DFT results

Q: What does DFT-r2SCAN give for Gd2Cu2Tl in Cmmm?
A: The nearest neighbours (Cu–Cu) is 2.49 Å, the nearest neighbours (Cu–Tl) is 2.86 Å and the nearest neighbours (Gd–Cu) is 2.96 Å.

Q: What does DFT-r2SCAN give for Ni6GeSi in P4/mmm?
A: The computed band gap is 0.00 eV.

Task: estimate the r2SCAN+rVV10 result for C25H20Cl4O8S4Si in No. 82.
Answer: mean Bader basin volume (H) 6.8 Å³, mean Bader basin volume (Si) 4.2 Å³, mean Bader basin volume (C) 9.6 Å³, mean Bader basin volume (O) 14.3 Å³, mean Bader basin volume (S) 23.9 Å³ and mean Bader basin volume (Cl) 29.4 Å³

Task: estimate the DFT-r2SCAN result for GaZn3Au2 in No. 26.
Answer: states at the Fermi level per eV per atom of its element (Au 5d) 0.069, states at the Fermi level per eV per atom of its element (Zn 3d) 0.006, states at the Fermi level per eV per atom of its element (Ga 4s) 0.12 and states at the Fermi level per eV per atom of its element (Ga 4p) 0.41

Q: What does DFT-r2SCAN give for Heusler InTiCu2 in No. 225?
A: The colour CIELAB (L*) is 66, the colour CIELAB (a*) is 6, the colour CIELAB (b*) is -1 and the colour CIELAB (C*) is 6.

Task: estimate the DFT-r2SCAN result for Ga4Au3PtLa2 in No. 115.
Answer: elastic constant (C11) 157 GPa, elastic constant (C12) 62.7 GPa, elastic constant (C13) 93.8 GPa, elastic constant (C33) 141 GPa, elastic constant (C44) 35.5 GPa and elastic constant (C66) 20.8 GPa

Q: What does DFT-r2SCAN give for Y2CaF8 in No. 42?
A: The electrons per atom (filled shells, Y 4d) is 0.9, the band centre from the valence band top (filled shells, Y 4d) is -2.11 eV, the electrons per atom (filled shells, F 2p) is 5.6 and the band centre from the valence band top (filled shells, F 2p) is -1.33 eV.

Task: estimate the DFT-r2SCAN result for V2Sn2TiS6 in No. 12.
Answer: energy of formation -1.01 eV per atom

Task: estimate the DFT-r2SCAN result for Cu2Na4S3 in No. 88.
Answer: volume 22.5 Å³ per atom

Task: estimate the r2SCAN+rVV10 result for C13H20ClN3O2 in P-1.
Answer: energy of formation -0.26 eV per atom

Task: estimate the r2SCAN+rVV10 result for La6Bi3As2Te in C2/m.
Answer: elastic constant (C11) 139 GPa, elastic constant (C12) 20.0 GPa, elastic constant (C13) 23.3 GPa, elastic constant (C22) 104 GPa, elastic constant (C23) 56.9 GPa and elastic constant (C33) 100 GPa

Task: estimate the DFT-r2SCAN result for K2H5F7 in No. 14.
Answer: bulk modulus 20 GPa